r2SCAN linear response, Monte Carlo gives cubic CuFeCr4Se8 (F-43m) a Curie point from linear-response theory of 288 K.
PBE linear response, Monte Carlo gives YFe2Co3 (P6/mmm) (transition: Curie) a Curie point from linear-response theory of 1377 K.